We ran r²SCAN on Sn-for-Ti substitution at the (011) twin interface in TiSi2 with the C54 structure (boundary solute density of one atom per 1.13 nm², a, b and c assigned from shortest to longest axis) (remark: not checked against measurements) and found that its segregation energy from a substitutional site in bulk TiSi2 (negative if bound) (most stable site) is -0.95 eV.